Simulation summary

MgZnO2 (Pmc21) with Nb on 6.25% of the Mg sites (1.3×10²¹ cm⁻³), ordered alloy, periodic array of neutral dopants, at the undoped r2SCAN lattice, no spin-orbit coupling | r2SCAN (remark: not checked against measurements) | calculated Eg (undoped host) 2.658 eV
hexagonal MoSe₂ (2H, P63/mmc) with 6.25% I occupancy of the Se site (2.0×10²¹ I atoms/cm³), layered bulk, neutral dopants in a periodic supercell, undoped r2SCAN+rVV10 lattice parameters, without SOC | TASK on r²SCAN+rVV10 geometries (remark: not checked against measurements) | calculated Eg (undoped host) 1.223 eV
Tl-doped 3C-SiC (F-43m) with 3.12% of the C sites substituted (1.5×10²¹ cm⁻³), periodic dopants in the neutral charge state, lattice vectors of the r2SCAN-relaxed undoped host, spin-orbit effects omitted | HSE06 on r²SCAN geometries (remark: not checked against measurements) | calculated Eg (undoped host) 2.223 eV
V-doped 3C-SiC (F-43m) with 3.12% of the C sites substituted (1.5×10²¹ cm⁻³), periodic dopant array, charge state q = 0, cell fixed to the undoped r2SCAN lattice, local symmetry 3m, no SOC | r2SCAN (remark: not checked against measurements) | calculated Eg (undoped host) 1.720 eV